Simulation summary

compound  symmetry  case  functional  remark  result
BaP$_{8}$  P$\bar{1}$  electron carriers  HSE06+SOC  -  S at carrier concentration 1e+18 cm⁻³ and T = 600 K -619 μV K⁻¹; S at carrier concentration 1e+19 cm⁻³ and T = 600 K -422 μV K⁻¹; S at carrier concentration 1e+20 cm⁻³ and T = 600 K -232 μV K⁻¹; S at carrier concentration 1e+21 cm⁻³ and T = 600 K -82 μV K⁻¹
C6H8AgN3O2  P21  p-type carriers  HSE06+SOC  The holes are so heavy that they may hop rather than move in bands, which the calculation assumes  S at carrier concentration 1e+18 cm⁻³ and T = 600 K 766 μV K⁻¹; S at carrier concentration 1e+19 cm⁻³ and T = 600 K 568 μV K⁻¹; S at carrier concentration 1e+20 cm⁻³ and T = 600 K 369 μV K⁻¹; S at carrier concentration 1e+21 cm⁻³ and T = 600 K 171 μV K⁻¹
Ag$_{2}$GeTe$_{3}$  Cc  valence-band holes  HSE06+SOC  -  S at carrier concentration 1e+18 cm⁻³ and T = 600 K 115 μV K⁻¹; S at carrier concentration 1e+19 cm⁻³ and T = 600 K 328 μV K⁻¹; S at carrier concentration 1e+20 cm⁻³ and T = 600 K 172 μV K⁻¹; S at carrier concentration 1e+21 cm⁻³ and T = 600 K 61 μV K⁻¹
BaGaAlSe$_{4}$  P4/nbm  valence-band holes  r2SCAN+SOC  -  S at carrier concentration 1e+18 cm⁻³ and T = 600 K 655 μV K⁻¹; S at carrier concentration 1e+19 cm⁻³ and T = 600 K 457 μV K⁻¹; S at carrier concentration 1e+20 cm⁻³ and T = 600 K 268 μV K⁻¹; S at carrier concentration 1e+21 cm⁻³ and T = 600 K 99 μV K⁻¹
hexagonal Na3Sb  P63/mmc  holes  HSE06+SOC  -  S at carrier concentration 1e+18 cm⁻³ and T = 600 K 605 μV K⁻¹; S at carrier concentration 1e+19 cm⁻³ and T = 600 K 409 μV K⁻¹; S at carrier concentration 1e+20 cm⁻³ and T = 600 K 234 μV K⁻¹; S at carrier concentration 1e+21 cm⁻³ and T = 600 K 104 μV K⁻¹
Zn2InO2(PO4)  C2/c  electrons  r2SCAN+SOC  -  S at carrier concentration 1e+18 cm⁻³ and T = 600 K -447 μV K⁻¹; S at carrier concentration 1e+19 cm⁻³ and T = 600 K -253 μV K⁻¹; S at carrier concentration 1e+20 cm⁻³ and T = 600 K -93 μV K⁻¹
SrScO(AsO$_{4}$)  C2/c  valence-band holes  r2SCAN+SOC  -  S at carrier concentration 1e+18 cm⁻³ and T = 600 K 751 μV K⁻¹; S at carrier concentration 1e+19 cm⁻³ and T = 600 K 553 μV K⁻¹; S at carrier concentration 1e+20 cm⁻³ and T = 600 K 354 μV K⁻¹; S at carrier concentration 1e+21 cm⁻³ and T = 600 K 147 μV K⁻¹
orthorhombic BaNi$_{2}$P$_{4}$  -  electron carriers  r2SCAN+SOC  The undoped crystal's own electrons and holes change the coefficient by 10 μV/K or more up to 10²¹ per cm³ at 300 K, up to 10²¹ at 600 K and up to 10²¹ at 900 K, and the second set's often at heavier doping and lower temperature too. Those values, of which some even have their sign reversed, hang on the overlap, and on giving electrons and holes the same relaxation time. r2SCAN can close a real gap. HSE06 gives these bands no gap  S at carrier concentration 1e+18 cm⁻³ and T = 600 K 12 μV K⁻¹; S at carrier concentration 1e+19 cm⁻³ and T = 600 K 12 μV K⁻¹; S at carrier concentration 1e+20 cm⁻³ and T = 600 K 12 μV K⁻¹; S at carrier concentration 1e+21 cm⁻³ and T = 600 K 10 μV K⁻¹
GaAl$_{2}$N$_{3}$  Cc  valence-band holes  HSE06+SOC  -  S at carrier concentration 1e+18 cm⁻³ and T = 600 K 780 μV K⁻¹; S at carrier concentration 1e+19 cm⁻³ and T = 600 K 582 μV K⁻¹; S at carrier concentration 1e+20 cm⁻³ and T = 600 K 384 μV K⁻¹; S at carrier concentration 1e+21 cm⁻³ and T = 600 K 192 μV K⁻¹
LaAlO3  I4/mcm  holes  r2SCAN+SOC  -  S at carrier concentration 1e+18 cm⁻³ and T = 600 K 832 μV K⁻¹; S at carrier concentration 1e+19 cm⁻³ and T = 600 K 634 μV K⁻¹; S at carrier concentration 1e+20 cm⁻³ and T = 600 K 436 μV K⁻¹; S at carrier concentration 1e+21 cm⁻³ and T = 600 K 246 μV K⁻¹
Na$_{2}$CrO$_{4}$  Cmcm  valence-band holes  HSE06+SOC  -  S at carrier concentration 1e+18 cm⁻³ and T = 600 K 781 μV K⁻¹; S at carrier concentration 1e+19 cm⁻³ and T = 600 K 583 μV K⁻¹; S at carrier concentration 1e+20 cm⁻³ and T = 600 K 386 μV K⁻¹; S at carrier concentration 1e+21 cm⁻³ and T = 600 K 202 μV K⁻¹
Cu$_{2}$InBS$_{4}$  I$\bar{4}$  valence-band holes  r2SCAN+SOC  -  S at carrier concentration 1e+18 cm⁻³ and T = 600 K 797 μV K⁻¹; S at carrier concentration 1e+19 cm⁻³ and T = 600 K 599 μV K⁻¹; S at carrier concentration 1e+20 cm⁻³ and T = 600 K 400 μV K⁻¹; S at carrier concentration 1e+21 cm⁻³ and T = 600 K 204 μV K⁻¹
KMgBi  P4/nmm  valence-band holes  HSE06+SOC  -  S at carrier concentration 1e+18 cm⁻³ and T = 600 K 450 μV K⁻¹; S at carrier concentration 1e+19 cm⁻³ and T = 600 K 312 μV K⁻¹; S at carrier concentration 1e+20 cm⁻³ and T = 600 K 129 μV K⁻¹; S at carrier concentration 1e+21 cm⁻³ and T = 600 K 59 μV K⁻¹
Mg$_{3}$Ti$_{2}$O$_{7}$  Cmc2$_{1}$  electron carriers  HSE06+SOC  -  S at carrier concentration 1e+18 cm⁻³ and T = 600 K -779 μV K⁻¹; S at carrier concentration 1e+19 cm⁻³ and T = 600 K -580 μV K⁻¹; S at carrier concentration 1e+20 cm⁻³ and T = 600 K -384 μV K⁻¹; S at carrier concentration 1e+21 cm⁻³ and T = 600 K -200 μV K⁻¹
Sr3TeS2  P-3m1  electrons  r2SCAN+SOC  -  S at carrier concentration 1e+18 cm⁻³ and T = 600 K -584 μV K⁻¹; S at carrier concentration 1e+19 cm⁻³ and T = 600 K -387 μV K⁻¹; S at carrier concentration 1e+20 cm⁻³ and T = 600 K -198 μV K⁻¹; S at carrier concentration 1e+21 cm⁻³ and T = 600 K -59 μV K⁻¹
SrYAl3O7  Cmm2  electrons  r2SCAN+SOC  -  S at carrier concentration 1e+18 cm⁻³ and T = 600 K -488 μV K⁻¹; S at carrier concentration 1e+19 cm⁻³ and T = 600 K -293 μV K⁻¹; S at carrier concentration 1e+20 cm⁻³ and T = 600 K -120 μV K⁻¹
DyAgTe$_{2}$  P$\bar{4}$2$_{1}$m  electron carriers  HSE06 hybrid DFT  -  S at carrier concentration 1e+18 cm⁻³ and T = 600 K -593 μV K⁻¹; S at carrier concentration 1e+19 cm⁻³ and T = 600 K -397 μV K⁻¹; S at carrier concentration 1e+20 cm⁻³ and T = 600 K -215 μV K⁻¹; S at carrier concentration 1e+21 cm⁻³ and T = 600 K -92 μV K⁻¹
RbAu$_{3}$Se$_{2}$  P$\bar{3}$m1  electron carriers  r2SCAN+SOC  -  S at carrier concentration 1e+18 cm⁻³ and T = 600 K -539 μV K⁻¹; S at carrier concentration 1e+19 cm⁻³ and T = 600 K -344 μV K⁻¹; S at carrier concentration 1e+20 cm⁻³ and T = 600 K -173 μV K⁻¹; S at carrier concentration 1e+21 cm⁻³ and T = 600 K -79 μV K⁻¹
C$_{6}$H$_{8}$O$_{4}$Zn  P$\bar{1}$  electron carriers  r2SCAN+SOC  The electrons are so heavy that they may hop rather than move in bands, which the calculation assumes  S at carrier concentration 1e+18 cm⁻³ and T = 600 K -781 μV K⁻¹; S at carrier concentration 1e+19 cm⁻³ and T = 600 K -583 μV K⁻¹; S at carrier concentration 1e+20 cm⁻³ and T = 600 K -384 μV K⁻¹; S at carrier concentration 1e+21 cm⁻³ and T = 600 K -187 μV K⁻¹
MgZn$_{2}$S$_{3}$  Imm2  valence-band holes  HSE06+SOC  -  S at carrier concentration 1e+18 cm⁻³ and T = 600 K 709 μV K⁻¹; S at carrier concentration 1e+19 cm⁻³ and T = 600 K 511 μV K⁻¹; S at carrier concentration 1e+20 cm⁻³ and T = 600 K 316 μV K⁻¹; S at carrier concentration 1e+21 cm⁻³ and T = 600 K 142 μV K⁻¹
DySI  Pmmn  valence-band holes  HSE06 hybrid DFT  -  S at carrier concentration 1e+18 cm⁻³ and T = 600 K 671 μV K⁻¹; S at carrier concentration 1e+19 cm⁻³ and T = 600 K 473 μV K⁻¹; S at carrier concentration 1e+20 cm⁻³ and T = 600 K 278 μV K⁻¹; S at carrier concentration 1e+21 cm⁻³ and T = 600 K 110 μV K⁻¹
InF$_{3}$  Pm$\bar{3}$m  electron carriers  r2SCAN+SOC  -  S at carrier concentration 1e+18 cm⁻³ and T = 600 K -476 μV K⁻¹; S at carrier concentration 1e+19 cm⁻³ and T = 600 K -281 μV K⁻¹; S at carrier concentration 1e+20 cm⁻³ and T = 600 K -111 μV K⁻¹
KGaH$_{2}$  Cmcm  valence-band holes  HSE06+SOC  -  S at carrier concentration 1e+18 cm⁻³ and T = 600 K 680 μV K⁻¹; S at carrier concentration 1e+19 cm⁻³ and T = 600 K 481 μV K⁻¹; S at carrier concentration 1e+20 cm⁻³ and T = 600 K 281 μV K⁻¹; S at carrier concentration 1e+21 cm⁻³ and T = 600 K 69 μV K⁻¹
Ca3Ga3TaSi2O14  P321  holes  HSE06+SOC  The holes are so heavy that they may hop rather than move in bands, which the calculation assumes  S at carrier concentration 1e+18 cm⁻³ and T = 600 K 852 μV K⁻¹; S at carrier concentration 1e+19 cm⁻³ and T = 600 K 654 μV K⁻¹; S at carrier concentration 1e+20 cm⁻³ and T = 600 K 456 μV K⁻¹; S at carrier concentration 1e+21 cm⁻³ and T = 600 K 256 μV K⁻¹